| Compound | Case | Method | Remark | Equilibrium charge state for E$_{F}$ = E$_{VBM}$ of a-InGaZnO$_{4}$ [e] | Stable charge state at the CBM of amorphous InGaZnO$_{4}$ [e] |
|---|---|---|---|---|---|
| Cl-decorated O vacancy near the interface of amorphous Al$_{2}$O$_{3}$ on amorphous InGaZnO$_{4}$ | 6.4 Å into the amorphous InGaZnO4 from interface 1 | HSE06 | one site in one model; shallow levels aren't counted; includes a wider rearrangement of the stack | 3 | 1 |
| C_O near the a-SiO$_{2}$/a-InGaZnO$_{4}$ interface (model 2) | 6.6 Å into the amorphous InGaZnO4 from interface 1 | TASK | one site in one model; shallow levels aren't counted; includes a wider rearrangement of the stack | 4 | -2 |